{"compound": "low-density a-InGaZnO4 model with ρ = 5.24 g·cm⁻³", "system": "13 O atoms (those within 4 Å of the defect) at an O vacancy holding one H (charge +1; as H on metal; the missing O was bonded to 2 In and 1 Zn; nearest metals In at 2.0 Å, In at 2.1 Å, Zn at 2.2 Å, Zn at 3.1 Å and Ga at 3.2 Å)", "method": "DFT-r2SCAN", "remark": "not checked against measurements; a learned potential made the glass; without the cell's charged background, about 0.2 eV higher per unit of positive charge", "mean initial-state O 1s core-level shift (CLS) in binding energy vs. the same atoms without the defect [eV]": 0.14}